| Compound | Case | Functional | Remark | Equilibrium defect charge state across the full band gap of Si0.75Ge0.25 [e] |
|---|---|---|---|---|
| Ge on Si's site near the interface of SiO2 on Si0.75Ge0.25(110) strained to Si | 0.6 Å into the amorphous SiO2 from interface 1, at a site bonded to 4 O | HSE | one site in one model; shallow levels aren't counted | 0.00 |